formula & symmetry & system & theory & result \\
\hline
CoPtNi6 & P-6m2 & neutral Pt-on-Ni antisite (site 2 of 2), 24-atom cell, from the pure elements & PBEsol & formation energy 0.06 eV \\
SnSi₃ & Cm, monoclinic & - & PBEsol & bulk modulus 64 GPa \\